First-principles data

When a neutral vacancy on the aluminum sublattice (site 2 of 3) in Al3Ga2N4P (R3m) (relative to the pure elements, supercell of 30 atoms) is calculated with mBEEF (remark: doubtful: it includes the strain energy of another functional's geometry), the formation enthalpy is 0.92 eV.
We ran r²SCAN on Se substituting for Cl (site 4 of 4) in KMo2O2Cl7 (C2/c) (1 in 14) and found that its total magnetization of the cell is 3 Bohr magnetons and its max. atomic spin moment m_s is 0.463 Bohr magnetons.
We ran r²SCAN on the (0001) surface of TaRu3 (R-3m) (15.4 Å film) and found that its DOS near E_F (about ±0.2 eV) is 0.955 states/eV per atom.
We ran sX-LDA on a (11-20) film of ZnAlPS (about 13 Å thick (on the ordered crystal's own axes), with Sb for the outermost P) and found that its IP is 6.01 eV.
We ran PBEsol on a neutral Pd vacancy in TiPdNiGa (F-43m) (32-atom cell) and found that its DOS near E_F (about ±0.4 eV) is 0.786 states/eV per atom.
When a neutral O vacancy (site 2 of 3) in RhAgP2O8 (C2/m) (36-atom cell) is calculated with HSE12s, the total magnetization of the cell is 2 Bohr magnetons and the max. atomic spin moment m_s is 0.624 Bohr magnetons.
We ran PBEsol on an arsenic-for-copper substitution in L12 Cu3Pd (Pm-3m) (x_As = 3.7%) and found that its DOS near E_F (about ±0.4 eV) is 0.329 states/eV per atom.
We ran LDA on an aluminum-for-germanium substitution (site 1 of 2) in dinickel germanide (P-62m) (sublattice concentration 1/9) and found that its DOS near E_F (about ±0.4 eV) is 0.602 states/eV per atom.
When a 2D sheet of ordered In0.25Ga0.75Se0.75S0.25 (Pm) (1-layer) is calculated with rev-vdW-DF2, the electron affinity is 4.40 eV.
We ran PBEsol on Ag2CdO4 (I41/a) and found that its volume is 12.3 Å^3/atom.
We ran r2SCAN+rVV10 on a cadmium telluride(001) slab (Pbca) (8.0 Å thick film) and found that its γ_surf is 0.38 J m-2.
When an Al4Ir5W(110) slab (P4/mmm) (4.1 Å thick film) is calculated with r²SCAN, the work function Φ is 4.98 eV.
When an arsenic-for-tellurium substitution (site 1 of 2) in ordered AgGaS0.5Te1.5 (C2) (sublattice concentration 1/12) is calculated with r2SCAN+D4, the total magnetization of the cell is 1 Bohr magnetons and the max. atomic spin moment m_s is 0.271 Bohr magnetons.
When a neutral vacancy on the zirconium sublattice (site 1 of 2) in N6Nb3TiZr2 (P3m1) (relative to the pure elements, supercell of 48 atoms) is calculated with r2SCAN+rVV10, the formation enthalpy is 3.28 eV.
We ran HSE06 on BiCa2O6Sc (P21/c) and found that its a is 5.563 Å, its unit cell dimension b is 5.750 Å, its cell length c is 9.727 Å, its mass per unit volume is 5.588 g/cm3, its average distance from each atom to its closest neighbor is 2.134 Å and its interaxial angle β in the conventional cell is 124.8 deg.
When AuCo8 (I4/mmm) is calculated with r²SCAN, the wavenumber of the lowest-lying optical phonon at the Brillouin zone centre (negative if imaginary) is 114.2 cm-1.
We ran r²SCAN on an antimony-for-selenium substitution in α-copper indium diselenide (sublattice concentration 1/16) and found that its a is 5.809 Å, its cell length c is 11.79 Å, its average distance from the impurity site to the 4 nearest atoms is 2.633 Å and its change in cell volume per atom is 1.222 %.
We ran SOGGA on LaPRhRuSi (C2) and found that its DOS near E_F (about ±0.4 eV) is 0.452 states/eV per atom and its LaRu2SiP–LaRh2SiP mixing energy (I4mm endmembers as reference) is -3.019 meV/atom.
When an Al2InNi3(110) slab (P4/mmm) (8.3 Å thick film) is calculated with r²SCAN, the DOS near E_F (about ±0.2 eV) is 0.462 states/eV per atom.
When an AsGeRu2Sr(100) slab (I4mm) (4.2 Å thick film) is calculated with r²SCAN, the DOS near E_F (about ±0.2 eV) is 0.974 states/eV per atom.
We ran PET-MAD-S 1.6 (machine-learned potential) on an AsI6Li2Tl(10-10) slab (R-3) (8.3 Å thick film) and found that its γ_surf is 0.10 J m-2.
When BiO2SbSr2Te3 (Cm) is calculated with MACE-MPA-0+D3(BJ) (machine-learned potential), the volume is 26.8 Å^3/atom.
We ran HSE06 on Pb substituting for Na in CsNa2H3 (Immm) (1 in 18) (remark: doubtful) and found that its calculated widest DOS gap near the Fermi level E_F is 1.404 eV.
When In substituting for Al (11-fold site) in Fe5Al8 (I-43m) (1 in 16) is calculated with PBEsol, the DOS near E_F (about ±0.4 eV) is 0.543 states/eV per atom, the spin polarization near the Fermi level is -50.03 %, the total magnetization of the cell is 15.09 Bohr magnetons and the max. atomic spin moment m_s is 1.938 Bohr magnetons.